DFT results

As measured, unstrained InS (orthorhombic, Pnnm) has an electron mobility of 50 cm²/(V s).
Q: What does PBEsol on HSE06 bands + SOC give for indium monosulfide (InS) [Pnnm, orthorhombic] (biaxial ε_∥ = -1.6%, (001) plane)?
A: The electron mobility at 300 K (mean over directions) is 129.0 cm²/(V s), the electron mobility at 300 K (in the strained plane, on average) is 143.2 cm²/(V s), the electron mobility at 300 K (normal to the strained plane) is 100.8 cm²/(V s), the hole mobility at 300 K (mean over directions) is 77.60 cm²/(V s), the hole mobility at 300 K (in the strained plane, on average) is 77.22 cm²/(V s) and the hole mobility at 300 K (normal to the strained plane) is 78.35 cm²/(V s).

Task: estimate the optB88-vdW result for Ba2Br3H3O3Sr [R3, rhombohedral] (uniaxially strained by +2% along [11-20], zero transverse strain).
Answer: energy relative to the unstrained cell 1.694 meV/atom and uniaxial stress, positive in tension 1.242 GPa

Q: What does r2SCAN meta-GGA give for MAX-phase CGaTa2?
A: The lowest optical phonon at the zone centre (negative if imaginary) is 63.78 cm⁻¹.

Q: What does vdW-DF-cx give for SeTeW [C2/m, monoclinic] (biaxial ε_∥ = -2%, (100) plane)?
A: The volume is 23.1 Å³ per atom.

Task: estimate the r2SCAN+D3(BJ) result for CdH6Sr2 [Fm-3m, cubic].
Answer: hole mass (harmonic mean over directions) 0.305 m_e

Task: estimate the GGA-PBEsol result for ordered Sn0.25Si0.25Ge0.5 [P-4m2, tetragonal] (at 2 GPa).
Answer: volume 23.9 Å³ per atom

Q: What does SevenNet-l3i5 (machine-learned potential) give for Ag4AuZr [P6/mmm, hexagonal]?
A: The bulk modulus is 90 GPa.

Task: estimate the optB88-vdW result for Ba2IrO4 [I4/mmm, tetragonal] (remark: without LO-TO splitting).
Answer: highest zone-center phonon 548 cm⁻¹

Task: estimate the HSE06 hybrid DFT result for AsGaNa [C2/m, monoclinic] (biaxial ε_∥ = -2%, (001) plane).
Answer: longest distance from As to its first shell of neighbours 3.058 Å and strain normal to the (001) plane 1.877 %

In the lab, unstrained MoS2 (3R, R3m) shows a = 3.17, c = 18.38 Å and a density of 5.0098 g/cm³ (single crystal).
Task: estimate the HSE06+D3 result for 3R-molybdenum(IV) sulfide (uniaxial strain ε = +2% along [1-100]).
Answer: lattice constant a 3.179 Å, lattice constant c 18.57 Å, density 4.968 g/cm³, mean distance to the nearest neighbour 2.381 Å, shortest distance from Mo to its first shell of neighbours 2.381 Å and longest distance from Mo to its first shell of neighbours 2.399 Å

Q: What does WC give for SrCu [R-3m] (-3% uniaxial strain along [0001])?
A: The density of states within about 0.2 eV of the Fermi level is 0.566 states/eV per atom and the mean Fermi velocity is 4.822 10⁵ m/s.

Task: estimate the SevenNet-l3i5 (machine-learned potential) result for GeSiSn [P3m1, trigonal].
Answer: formation energy 0.08 eV per atom